Calculated properties

We ran rev-vdW-DF2//r2SCAN+rVV10 on the reaction Sn* + 4 F* + 2 H2O(g) → Sn vacancy + SnF2(OH)2(g) + 2 HF(g) at a top Sn atom (originally bonded to 6 F) on SnF4(001) facet (surface area of 1.65 nm² per cell) (remark: r2SCAN+rVV10 missed its lab check on which materials etch) and found that its net reaction energy per atom removed is 3.69 eV.
We ran HSE06-D3(BJ)//r2SCAN+rVV10 on the reaction Zr* + 4 F* + 3 Hacnac(g) → Zr vacancy + ZrF(acnac)3(g) + 3 HF(g) (acnac = 4-iminopent-2-en-2-olate) at a top Zr atom (originally bonded to 6 F) on (100) crystal plane of beta-phase ZrF4, as a surface (surface area of 1.54 nm² per cell) (remark: r2SCAN+rVV10 missed its lab check on which materials etch) and found that its net reaction energy per atom removed is 3.51 eV.
We ran r2SCAN+rVV10 on the reaction La* + 3 F* + 3 Hdmae(g) → La vacancy + La(dmae)3(g) + 3 HF(g) (dmae = 2-dimethylaminoethoxide) at a top La atom (originally bonded to 9 F) on LaF3(0001) facet (surface area of 1.33 nm² per cell) (remark: this method missed its lab check on which materials etch) and found that its net reaction energy per atom removed is 6.87 eV.
We ran rev-vdW-DF2//r2SCAN+rVV10 on the etch reaction MnCl2(s) + HCOOH(g) → MnCl(HCOO)(g) + HCl(g) of crystalline MnCl2 [R-3m] (remark: only r2SCAN+rVV10 has a lab check's verdict) and found that its net reaction energy per atom removed is 2.15 eV.
When the reaction Ga* + 3 F* + 2 CF3COOH(g) → Ga vacancy + GaF(CF3COO)2(g) + 2 HF(g) at a top Ga atom (originally bonded to 5 F) on GaF3(01-12) at its fivefold site (2.01 nm² cell) is calculated with r2SCAN+rVV10 (remark: this method missed its lab check on which materials etch), the net reaction energy per atom removed is 4.32 eV.
When the reaction Al* + 3 F* + 2 CO(g) → Al vacancy + AlF3(CO)2(g) at a top Al atom (originally bonded to 5 F) on amorphous AlF3 (a-AlF3) (surface area of 1.39 nm² per cell) is calculated with RPBE//r2SCAN+rVV10 (remark: not checked against measurements; one site of one small amorphous model), the net reaction energy per atom removed is 1.72 eV.
When the etch reaction ScF3(s) + N2H4(g) → ScF3(N2H4)(g) of crystalline ScF3 [Pm-3m] is calculated with HSE06-D3(BJ)//r2SCAN+rVV10 (remark: only r2SCAN+rVV10 has a lab check's verdict), the net reaction energy per atom removed is 2.20 eV.
When the reaction Hf* + 4 F* + 3 Sn(acac)2(g) → Hf vacancy + HfF(acac)3(g) + 3 SnF(acac)(g) at a top Hf atom (originally bonded to 6 F) on amorphous HfOF2 (1.39 nm² cell) is calculated with rev-vdW-DF2//r2SCAN+rVV10 (remark: r2SCAN+rVV10 missed its lab check on which materials etch; one site of one small amorphous model), the net reaction energy per atom removed is 1.48 eV.
We ran rev-vdW-DF2//r2SCAN+rVV10 on the reaction Hf* + 4 F* + 2 CO(g) → Hf vacancy + HfF4(CO)2(g) at a top Hf atom (originally bonded to 6 F; already out on the surface, 6.3 Å from its lattice site) on fluorinated m-HfO2(-111), F areal density 18.3 × 10¹⁴ cm⁻² (1.31 nm² supercell with the surface rebuilt) (remark: not checked against measurements; the surface has many rebuilt forms, and lower ones may exist; the surface is metastable, as it has a lower form) and found that its net reaction energy per atom removed is 1.52 eV.
When the reaction Mg* + 2 F* + 2 SiCl4(g) → Mg vacancy + MgCl2(g) + 2 SiFCl3(g) at a top Mg atom (originally bonded to 3 O and 3 F) on fluorinated MgO(111), with 13.1 F per nm² (surface area of 1.22 nm² per cell) is calculated with rev-vdW-DF2//r2SCAN+rVV10 (remark: r2SCAN+rVV10 missed its lab check on which materials etch), the net reaction energy per atom removed is 5.06 eV.
We ran ωB97M-V//r2SCAN+rVV10 on the etch reaction CdF2(s) + NH3(g) → CdF2(NH3)(g) of crystalline CdF2 [Fm-3m] (remark: only r2SCAN+rVV10 has a lab check's verdict) and found that its net reaction energy per atom removed is 2.40 eV.